First-principles data

Pca2₁ HfO₂ with 9.38% Ce on the cation sites, zero pressure, single Hf₂₉Ce₃O₆₄ SQS realization, uniform (no nucleation or domain walls) switching through the tetragonal phase by DFT-LDA (remark: the same calculation in r2SCAN+rVV10 missed its lab check; real films switch at far lower fields) -> intrinsic E_c from the steepest slope of the path (forward) 14.8 MV/cm, intrinsic switching field from the maximum slope of the energy path, backward 13.7 MV/cm
OH on an unpassivated Si₀.₅Ge₀.₅(100) film surface, buckled dimers, primitive (2×2) reconstruction, intact molecule, surface coverage 0.82 nm^-2 by r2SCAN+rVV10 (remark: this method missed its lab check; one random arrangement of the alloy) -> energy of adsorption, negative when adsorption is favorable -4.38 eV
gaseous WBr6⁺, doublet, rearranged, cation of: tungsten hexabromide by ωB97X-D3(BJ) -> Hirshfeld atomic charge of W 0.40 e, lowest Br Hirshfeld atomic charge 0.05 e, maximum Br partial atomic charge (Hirshfeld) 0.19 e, Hirshfeld spin population ρ_spin(W) 0.74, lowest Hirshfeld spin population on a single Br atom 0.00, maximum Hirshfeld atomic spin population for Br 0.10
HCOOH on F- and NH-terminated β-Si₃N₄(0001) (6.0 and 6.0 per nm², respectively), intact molecule, surface coverage 0.67 nm^-2 by ωB97M-V//r2SCAN+rVV10 (remark: not checked against measurements) -> energy of adsorption, negative when adsorption is favorable -0.56 eV
CsCl-type RuAl(110) roughened by 0.75 monolayer of its own atoms on random lattice sites, mean of 2 samples, 101 Å² surface cell by r²SCAN (remark: not checked against measurements) -> k∥-conserving fraction of electron reflection 0.35, interband share of electron reflection 0.44
gas-phase reaction Hf(nPr)(OMe)3 → HfH(OMe)3 + propene by transition-state theory on ωB97M(2)//PBE0-D3(BJ) (remark: not checked against measurements) -> lg(k∞/s⁻¹) at T = 200 °C -2.9, lg(k∞/s⁻¹) at T = 300 °C -0.1, lg(k∞/s⁻¹) at T = 400 °C 1.9
gaseous IrHCl2 by r2SCAN-D4//PBE0-D3(BJ) -> broken-symmetry (BS) singlet energy referenced to the triplet 21.5 kJ/mol
pristine GaAs (110) facet, surface As atom (bonded to 3 Ga, and to Si of the adsorbate; 0.4 Å below the adsorbate-free surface's top heavy atom) beside reacted SiH2Cl2 (split into ClH2Si (on As) and Cl (on Ga)), θ = 0.74 nm⁻² by r2SCAN+rVV10 (remark: other products may be lower) -> minimum bond distance r_min(As–Ga) 2.45 Å, max. As-Ga bond distance 2.55 Å, bond length between surface As and adsorbate Si 2.33 Å
a-Al₂O₃ functionalized with OH at 7.2 groups/nm², surface O atom (bonded to H and 2 Al, and to Mg of the adsorbate; donating an H bond to O; 1.3 Å below the adsorbate-free surface's top heavy atom) beside intact adsorbed MgCp2, θ = 0.90 nm⁻² by PBEsol ΔSCF on r2SCAN+rVV10 geometries (remark: its lab check passed, but had no case like this; one small patch, and a learned potential made the glass; the surface is metastable, as it has a lower form; partly dissociated, with a bond stretched by over 18%; a bond of the surface opens) -> O 1s XPS peak position on a binding-energy scale zeroed at the adsorbate-free surface's vacuum level and calibrated with one measured line 537.30 eV, E_B(O 1s) − E_B(substrate O 1s) 1.26 eV
gas-phase reaction AuMe(C2H4) → AuMe + C2H4 by PBE0-D3(BJ) (remark: this method missed its lab check) -> bond dissociation enthalpy at 298 K 118.7 kJ/mol, reaction entropy at 298 K and 1 bar 134 J/(mol K)
wurtzite ZnO with 25% Mg on the cation sublattice, no applied stress, one SQS realization with cell contents Zn₃₆Mg₁₂O₄₈ by r²SCAN (remark: not checked against measurements) -> electromechanical coupling coefficient k_t² 10.5 %
amorphous BN with sp² bonding, one Xe atom, one cell's bottleneck, 8 B/8 N ring, center 2.44 Å from nearest undisplaced glass atom, min. contact Xe–B 2.63 Å by rev-vdW-DF2 on r2SCAN+rVV10 geometries (remark: not checked against measurements; the glass is a bond-switching model) -> overall permeation barrier along the optimal minimum-energy path (MEP) through the glass, referenced to the isolated gas species 3.22 eV, activation energy for diffusion, from the most stable site to the top of the easiest path through the glass 2.84 eV
hydroxyl-covered monoclinic HfO₂(-111) with OH densities of 2.3 nm⁻² (terminal) and 2.3 nm⁻² (bridging), S atom (bonded to H and C, and to Hf of the surface; donating an H bond to O) of intact adsorbed MeSH, θ = 0.76 nm⁻² by r2SCAN ΔSCF on r2SCAN+rVV10 geometries (remark: its lab check passed, but had no case like this) -> S 2p3/2 XPS peak position on a binding-energy scale zeroed at the adsorbate-free surface's vacuum level and calibrated with one measured line 168.41 eV
polar orthorhombic (Pca21) HfO2 with La on 6.25% of the cation sites and Ta on 6.25% of the cation sites, (001) film at 0% biaxial strain, one quasi-random Hf28La2Ta2O64 cell, single domain, axis 1 the long one and 3 along the polarization as counted from fluorite by DFT-LDA (remark: not checked against measurements) -> elastic constant C11 398 GPa, elastic constant C22 405 GPa, elastic constant C33 381 GPa, elastic constant C23 143 GPa, elastic constant C13 131 GPa, elastic constant C12 166 GPa
free pair of neutral helium and zinc atoms, most stable electronic state found, E = 0 for the dissociated atoms by scalar-relativistic PBE0 (remark: not checked against measurements) -> pair interaction energy at an interatomic distance of 2 Å 0.636 eV, pair interaction energy at an interatomic distance of 2.2 Å 0.376 eV, pair interaction energy at an interatomic distance of 2.4 Å 0.218 eV, pair interaction energy at an interatomic distance of 2.6 Å 0.123 eV, pair interaction energy at an interatomic distance of 2.8 Å 0.067 eV, pair interaction energy at an interatomic distance of 3 Å 0.035 eV
gas-phase dissociative ionization e⁻ + BBr3(PMe3) → BBr3 + PMe3⁺ + 2 e⁻ by r2SCAN-D4//ωB97X-D3(BJ) (remark: not checked against measurements) -> thermochemical onset at 0 K 9.06 eV
the sublimation 1/2 Ga2(C4H7O3)2(Me)4(s) → GaC6H13O3(g) (C4H7O3 has SMILES COC(=O)C(C)[O-]), molecular crystal, space group P21/c, 2 formula units per primitive cell by rev-vdW-DF2 (remark: this method missed its lab check on differences between like compounds; this functional's sublimation energies depend on the pseudopotentials) -> E_sub (no ZPE or thermal corrections) 126.9 kJ/mol, ΔH_subl at T = 298 K 119.6 kJ/mol
clean (010)-oriented NiSi surface (Pnma convention, b shorter than a and c), surface Si atom (bonded to 4 Ni and Si, and to Sn of the adsorbate; level with the adsorbate-free surface's top heavy atom) beside intact adsorbed SnCl4, θ = 0.89 nm⁻² by r2SCAN on r2SCAN+rVV10 geometries (remark: the thin slab distorts; the surface is metastable, as it has a lower form; partly dissociated, with a bond stretched by over 18%; at best metastable, as a reacted form is lower) -> ground-state q_Bader(Si) 0.26 e, net Bader charge of the core-ionized silicon atom, core-hole charge included -0.51 e
gaseous SiMe3(OH)⁺, doublet, cation of: hydroxytrimethylsilane by ωB97X-D3(BJ) -> θ_max(C–Si–O) 118 °
AlN(10-10), with one NH2 on each top Al and one H on each top N, band of the antisymmetric Al-N stretch of NH bonded to three Al (mixed with the skeletal bend at NH bonded to three Al; one mode per cell) at the reacting site after the step N-H* + Hf(NEtMe)4 → N-Hf(NEtMe)3* + HNEtMe, 0.9 nm² cell by r2SCAN+rVV10 (remark: noisy force constants; the product may have lower forms) -> harmonic vibrational frequency 684 cm^-1
H₂O₂ oxidation of the Si–H bond of the Si model cluster Si(SiH₃)₂(OH)–H in water, concerted oxidation pathway, an alternative to the lowest one located, 3 additional explicit waters, etchant concentration 1 mol/L by ωB97M-V/SMD//B3LYP-D4 (remark: this method missed its lab check; probably too high, as this functional overestimates saddles with a long O-O bond) -> largest free energy barrier at 25 °C measured from the reactants or any preceding minimum 166.4 kJ/mol
gaseous MoCl2Br3, name: tribromodichloromolybdenum by binary-encounter-Bethe (BEB) theory on Hartree-Fock orbitals with an ωB97M-V threshold (remark: not checked against measurements; its ionization threshold is unsure; Hartree-Fock's electronic state may differ from DFT's) -> peak total electron-impact ionisation cross-section 20.9 Å², E(σ_max) for electron-impact ionization 68 eV
CF adsorbed on Ru(0001) precovered with 1 ML H in fcc hollows, intact molecule, surface coverage 0.99 nm^-2 by r2SCAN+rVV10 (remark: not checked against measurements; at best metastable, as a reacted form is lower in r2SCAN+rVV10; a bond of the surface opens) -> energy of adsorption, negative when adsorption is favorable -4.19 eV
Mo at the Rh(111)/α-quartz SiO₂(0001) coincidence interface with O-terminated SiO₂, A = 0.81 nm² per solute, coincidence lattice of 13:4 surface meshes, azimuthal rotation 13.9°, SiO₂ strained by -1.5% and -1.5% by r²SCAN (remark: not checked against measurements; an idealized interface, with no sites tried inside the SiO2) -> energy change on moving the solute from a substitutional site in bulk Rh to the most stable segregation site -1.08 eV
amorphous Si2N2O, reaction Si-O + H2O → Si-OH + H-O of one molecule with one Si-O bond, at one 1.61 Å bond picked as typical, with the attacked Si bonded to 3 O and 1 N, and the leaving O to 2 Si at an angle of 122° to the bond by r2SCAN+rVV10 (remark: not checked against measurements; a learned potential made the glass) -> initial-state energy (molecule next to the bond) referenced to the free gas and the bare glass -0.22 eV
amorphous InGaZnO4, Ga atom (neighbours O at 1.84, 1.85 and 1.87 Å; H at 1.57 Å; nearest metal Zn at 2.96 Å; 1.57 Å from the defect) at an O vacancy holding one H (charge +1; as H on metal; the missing O was bonded to 1 In, 1 Ga and 2 Zn; nearest metals Ga at 1.9 Å, In at 2.3 Å, Zn at 2.6 Å, Zn at 3.1 Å and In at 3.6 Å) by r2SCAN ΔSCF (remark: not checked against measurements; a learned potential made the glass; includes a lasting rearrangement of the glass; without the cell's charged background, about 0.2 eV higher per unit of positive charge) -> Ga 2p XPS binding energy shift vs. the mean over Ga atoms in the defect-free film -0.15 eV
gaseous tricarbonyl(methylcyclopentadienyl)manganese (Mn(MeCp)(CO)3), Mn atom (bonded to 8 C), free molecule by RPBE ΔSCF on r2SCAN+rVV10 geometries (remark: its lab check passed, but lacked some of these elements; its calibration, in a metal, may not carry over; less sure for a transition metal in a compound) -> Mn 2p3/2 core ionization energy (vacuum-level reference, calibrated using one measured peak) 646.06 eV
gaseous SiCl2(AsH3), name: (arsine)dichlorosilicon by ωB97M-V//ωB97X-D3(BJ) (remark: not checked against measurements) -> vertical ionisation energy (VIE) 8.69 eV, ionization energy (adiabatic) 8.00 eV, adiabatic EA (anion relaxes to weakly associated fragments) 1.10 eV, vertical detachment energy (VDE) of the anion as a loosely bound fragment complex 1.42 eV
Al(EtCp)Cl2 adsorbed on Al/Co-terminated CoAl(110) by r2SCAN+rVV10//rev-vdW-DF2 (remark: the same calculation in rev-vdW-DF2 missed its lab check on binding energies; the slab's lower magnetic state isn't used) -> Gibbs adsorption energy within the harmonic approximation at 200 °C and 10 Pa -2.21 eV, Gibbs adsorption energy within the harmonic approximation at 300 °C and 10 Pa -1.90 eV, Gibbs adsorption energy within the harmonic approximation at 400 °C and 10 Pa -1.59 eV
monoclinic ZrO2 (P21/c), Mn on Zr's site, in its lowest form at each charge by HSE (remark: the supercell may bias an open shell's anisotropy; not checked against measurements) -> Fermi level above E_V at which the stable charge state changes between 0 and -1, for a hydrostatic volume change of -1.5% 2.024 eV, Fermi level above E_V at which the stable charge state changes between 0 and -1, for a hydrostatic volume change of +1.5% 1.829 eV, (0/-1) charge transition level above the VBM at -2% biaxial strain in the (001) plane 2.271 eV, (0/-1) charge transition level above the VBM at +2% biaxial strain in the (001) plane 1.603 eV, ε(0/-1) − E_VBM under [100] uniaxial stress at -1% strain 1.986 eV, ε(0/-1) − E_VBM under [100] uniaxial stress at +1% strain 1.855 eV
amorphous SiO₂ with 4.1 OH per 100 Å² of surface, reaction HCOOH → O2CH* + H* (by O-H scission, opening one of the surface's Si-O bonds), 1.45 nm² supercell, gas pressure 10 Pa by transition-state theory on optB88-vdW//r2SCAN+rVV10 (remark: r2SCAN+rVV10 missed its lab check on sticking probabilities; a lower path may exist; one patch of a glass that a learned potential made; the slab has a lower form; with estimated vibrations) -> common logarithm of the forward reaction rate coefficient (per second, from the adsorbed state) at 250 °C 1.0
an isolated pair of neutral Ag and Pt atoms, lowest electronic state found by scalar-relativistic r2SCAN -> HOMO energy at 0.4 Å -3.96 eV, HOMO energy at 0.45 Å -4.92 eV, HOMO energy at 0.5 Å -5.10 eV, HOMO energy at 0.6 Å -6.14 eV, HOMO energy at 0.7 Å -6.18 eV, HOMO energy at 0.8 Å -6.30 eV